HSE06 on r2SCAN geometries run on amorphous InGaZnO4, Zn atom (bonded to 4 O; to 5 O without the defect; 1.91 Å from the defect) at an O vacancy (charge +2; the missing O was bonded to 1 In, 1 Ga and 2 Zn; nearest metals Zn at 1.9 Å, Ga at 2.1 Å, Zn at 2.5 Å, In at 3.0 Å and Ga at 3.1 Å) (remark: such values missed their lab check; a learned potential made the glass) finished: quadrupole coupling C_Q of ⁶⁷Zn = 31.1 MHz